Within OFR2, ZrGe2 [P4/nmm] is found to have a density of states within about 0.2 eV of the Fermi level of 0.819 states/eV per atom and an energy relative to the P6222 structure of 137.4 meV/atom. Within DFT-r2SCAN, orthorhombic MoPt<sub>2</sub>Co [Cmcm, orthorhombic] is found to have a density of states within about 0.2 eV of the Fermi level of 0.917 states/eV per atom, a spin polarisation near the Fermi level of -12.16 % and a largest spin moment on one atom of 1.723 μB. tetragonal ditantalum silicide (Ta<sub>2</sub>Si) [I4/mcm, tetragonal] (-0.8% uniaxial strain along [100]) was studied in DFT-HSE06, where its density of states within about 0.2 eV of the Fermi level equals 0.379 states/eV per atom, its energy relative to the unstrained cell equals 0.890 meV/atom and its uniaxial stress, positive in tension equals -1.941 GPa. W2RuPt [Pmmm] was studied in DFT-PBEsol, where its density of states within about 0.2 eV of the Fermi level equals 0.578 states/eV per atom, its mean Fermi velocity equals 5.108 10⁵ m/s, its shear modulus (Hill average) equals 163.7 GPa, its Young's modulus (Hill average) equals 420.6 GPa, its Poisson's ratio (Hill average) equals 0.285 and its longitudinal speed of sound in a polycrystal equals 5.407 km/s. cubic SrWF<sub>6</sub> [Fm-3m, cubic] (started as I4/m) was studied in vdW-DF-cx (remark: doubtful: the average over energy may be far from the value at the Fermi level itself, and can even change the other way), where its density of states within about 0.2 eV of the Fermi level equals 1.967 states/eV per atom. cubic LaYAl<sub>2</sub> [Fm-3m, cubic] was studied in DFT-PBEsol, where its density of states within about 0.2 eV of the Fermi level equals 0.372 states/eV per atom and its energy relative to the P4/mmm structure equals 6.53 meV/atom. Within DFT-r2SCAN, Hf4AlC2Se [P-6m2] is found to have a density of states within about 0.2 eV of the Fermi level of 0.178 states/eV per atom. tetragonal MgY<sub>2</sub> [I4/mmm, tetragonal] was studied in r²SCAN+rVV10, where its density of states within about 0.2 eV of the Fermi level equals 1.283 states/eV per atom and its mean Fermi velocity equals 2.172 10⁵ m/s. Within MS-B86bl, tetragonal Ti<sub>5</sub>V<sub>2</sub> [I4/mmm, tetragonal] is found to have a density of states within about 0.2 eV of the Fermi level of 1.647 states/eV per atom. hexagonal Ru<sub>2</sub>Si [P6<sub>3</sub>/mmc, hexagonal] was studied in DFT-PBEsol, where its density of states within about 0.2 eV of the Fermi level equals 1.312 states/eV per atom. orthorhombic Nb<sub>3</sub>Al<sub>4</sub> [Immm, orthorhombic] was studied in DFT-PBEsol, where its density of states within about 0.2 eV of the Fermi level equals 0.524 states/eV per atom. ε-Au<sub>3</sub>In (+0.75% shear strain between [010] and [100]) was studied in DFT (LDA), where its density of states within about 0.2 eV of the Fermi level equals 0.306 states/eV per atom. C40 vanadium disilicide was studied in MGGAC, where its density of states within about 0.2 eV of the Fermi level equals 0.498 states/eV per atom. Within DFT-PBEsol, cubic Ba<sub>2</sub>IrPtSe<sub>6</sub> [Fm-3m, cubic] (at 6 GPa) is found to have a density of states within about 0.2 eV of the Fermi level of 0.984 states/eV per atom. gamma-Nb<sub>4</sub>N<sub>3</sub> (+1.5% uniaxial strain along [110]) was studied in MS2, where its density of states within about 0.2 eV of the Fermi level equals 0.393 states/eV per atom. W2GaC [R-3m] (on the lattice of Nb2GaC) was studied in DFT-PBEsol, where its density of states within about 0.2 eV of the Fermi level equals 0.912 states/eV per atom, its mean Fermi velocity equals 3.989 10⁵ m/s, its elastic constant C11 equals 211.7 GPa, its elastic constant C12 equals 107.0 GPa, its elastic constant C13 equals 112.9 GPa and its elastic constant C33 equals 221.8 GPa. Within DFT-PBEsol, rhombohedral Eu<sub>4</sub>MgIn<sub>3</sub> [R-3m, rhombohedral] (on the lattice of Ca4MgIn3) is found to have a density of states within about 0.2 eV of the Fermi level of 2.109 states/eV per atom, a spin polarisation near the Fermi level of 71.85 %, a shear modulus (Hill average) of 20.23 GPa, a Young's modulus (Hill average) of 52.55 GPa, an elastic constant C11 of 88.03 GPa and an elastic constant C12 of 27.38 GPa. Within DFT-r2SCAN, tetragonal LaY<sub>4</sub>In<sub>5</sub> [P4/mmm, tetragonal] is found to have a density of states within about 0.2 eV of the Fermi level of 0.484 states/eV per atom. Within DFT-PBEsol, rhombohedral FeCuS<sub>3</sub> [R-3, rhombohedral] is found to have a density of states within about 0.2 eV of the Fermi level of 0.846 states/eV per atom and a largest spin moment on one atom of 0.953 μB. C15 UMn<sub>2</sub> was studied in optPBE-vdW (remark: doubtful), where its density of states within about 0.2 eV of the Fermi level equals 1.827 states/eV per atom, its spin polarisation near the Fermi level equals 4.29 % and its largest spin moment on one atom equals 1.191 μB. Within optB86b-vdW, monoclinic HfWSeTe<sub>3</sub> [Pm, monoclinic] is found to have a density of states within about 0.2 eV of the Fermi level of 0.581 states/eV per atom. Within DFT-HSE06, HfZrCo2Pd2Zn2 [P-4m2] is found to have a density of states within about 0.2 eV of the Fermi level of 0.426 states/eV per atom. Within LDA+U, rhombohedral IrPd<sub>2</sub>AgO<sub>6</sub> [R3, rhombohedral] is found to have a density of states within about 0.2 eV of the Fermi level of 0.666 states/eV per atom. Within HLE17, CaNiSn [P4/nmm] (-1% uniaxial strain along [001]) is found to have a density of states within about 0.2 eV of the Fermi level of 0.732 states/eV per atom.